Calculated properties

cubic ZnPb3Si2 [Pn-3m] was studied in r²SCAN (remark: doubtful: the cell and its end members may not have kept one structure), where its E_mix (ref. Zn2Si and Pb2Si, both Fm-3m) equals 151.3 meV/atom.